Interstitial Cl in ScAl7N8 in Cm (an ordered alloy, with the pure elements as reservoirs) was studied in rev-vdW-DF2 with HSE06 band edges (remark: a lower state may be missing; not converged with the cell's size; not checked against measurements), where its formation energy with Fermi level in mid gap equals 5.46 eV and its most stable charge with Fermi level in mid gap equals 0.00 e.
Within LAK on r²SCAN geometries, an In atom (bonded to 6 O; 3.39 Å from the defect) at interstitial H (charge -1; as H on metal; nearest metals Ga at 1.7 Å, Zn at 1.8 Å, Ga at 2.9 Å, Zn at 2.9 Å and Ga at 3.2 Å) in amorphous InGaZnO4 (remark: such values missed their lab check, which had only other elements; a learned potential made the glass; usually not the lowest form at this charge) is found to have a quadrupole coupling C_Q of ¹¹⁵In of 147 MHz.
The recoil ejection of H from the surface of Si(111), with one CH3 on each top Si atom (H recoil perpendicular to and away from the surface, outermost site, 1 H–C surface bond, cell area 1.15 nm², 0 K) was studied in RPBE on r²SCAN geometries (remark: the same calculation in r2SCAN missed its lab check on differences between elements' cohesive energies), where its frozen-atom removal energy (to take neutral H far away with every atom frozen) equals 4.52 eV.
the reaction SiH3N(CH3)2* → N(CH3)2* + SiH3* on Si/Ti-terminated C54-TiSi2(131) (axes a < b < c) was studied in rev-vdW-DF2, where its N-Si distance in the transition state (breaking bond) equals 2.18 Å, its magnitude of the transition state's imaginary frequency (rigid slab) equals 94 cm-1, its net Bader charge on the adsorbate in the transition state equals -0.57 e and its zero-point correction to the forward barrier equals -0.01 eV.
the reaction PHBr₂⁺(g) → PBr₂⁺(g) + H(g) was studied in ωB97M-V//ωB97X-D3(BJ) (remark: not checked against measurements), where its dissociation energy at 0 K equals 2.03 eV.
F at a substitutional site in diamond (carbon) (-1 charge state with 2 unpaired e⁻, excluding scattering by free carriers) was studied in HSE06 (partly with r²SCAN force constants) + T-matrix and Boltzmann transport (remark: the same calculation in r2SCAN missed its lab check on dopants that give free carriers; leaves out scattering by the defect's spin or reorientation; from a small supercell, whose images affect the defect strongly), where its threshold defect concentration (lowering the lattice thermal conductivity at 300 K by 10%) equals 1.6e+18 cm⁻³ and its threshold defect concentration (lowering the lattice thermal conductivity at 300 K by 50%) equals 2.2e+19 cm⁻³.
Within PBE0-D3(BJ)//ωB97X-D3(BJ), ion-pair dissociation of gaseous B(SiH₃) into B⁺ and SiH₃⁻ by electron impact (remark: not checked against measurements; a structure keeps a stray imaginary mode) is found to have a thermochemical threshold energy at 0 K of 9.80 eV.
Within LDA, B-doped layered hexagonal GaN (16.7% of cation sites, layers held flat) (εxx = εyy = 0% referred to the wurtzite phase's (0001) plane, one SQS realization, Ga₄₀B₈N₄₈) (remark: the same calculation in HSE06 missed its lab check) is found to have a calculated band gap (counting any defect levels) of 2.13 eV.
The reaction [C2H6N]* + Ru(dmbd)(CO)3 → [C2H6N]Ru(dmbd)(CO)2* + CO (Ru(dmbd)(CO)3 = tricarbonyl(2,3-dimethylbutadiene)ruthenium) at a full inhibitor layer of bis(dimethylamino)dimethylsilane (bound by SiMe2(NMe2)2 → SiC4H12N* + C2H6N*; 1.1 per nm²), less one molecule per cell, on TiN(100) (clean surface) (surface cell area 1.78 nm², p = 10 Pa) was studied in transition-state theory on r²SCAN+rVV10 (remark: not checked against measurements; a lower path may exist; from a constrained structure, not a true saddle; with estimated vibrations), where its Arrhenius activation energy of the reaction from the adsorbed state (250 °C) equals 3.16 eV, its log10 of the prefactor of the reaction from the adsorbed state in s⁻¹ (250 °C) equals 13.1, its log10 of the rate constant of the reaction from the adsorbed state in s⁻¹ (250 °C) equals -17.4, its log10 of the reverse rate constant in s⁻¹ (250 °C) equals 4.4 and its log10 of the reaction probability per collision (250 °C) equals -21.3.
monoclinic HfO₂ (P21/c) (lattice-matched to the polar phase's (011) plane under 0% biaxial strain, in its own preferred orientation by energy) was studied in r²SCAN+rVV10, where its density equals 9.800 g/cm³ and its effective polar phonon frequency equals 288 cm-1.
the gas-phase reaction Ag(OMe) → AgH + HCHO was studied in ωB97M-V//PBE0-D3(BJ) (remark: not checked against measurements), where its reaction enthalpy at 298 K equals 40.1 kJ/mol, its Gibbs energy of reaction at 298 K and 1 bar equals 2 kJ/mol, its Gibbs energy of reaction at 500 K and 1 bar equals -24 kJ/mol and its Gibbs energy of reaction at 700 K and 1 bar equals -51 kJ/mol.
Within PBE0-D3(BJ)/SMD//B3LYP-D4, the aqueous oxidation of the Ge-H bond of GeH(GeH3)2-H (a cluster model of germanium) by H2O2 (1 further explicit water, etchant at 1 mol/L, one-step oxidation) (remark: this method missed its lab check) is found to have a Gibbs energy of the reactant complex relative to the separated reactants (25 °C) of 26.5 kJ/mol, a Gibbs energy of the transition state relative to the separated reactants (Ge-O forms, H-O forms, Ge-H breaks and O-O breaks, 25 °C) of 125.6 kJ/mol and a Gibbs energy of the product complex relative to the separated reactants (25 °C) of -333.4 kJ/mol.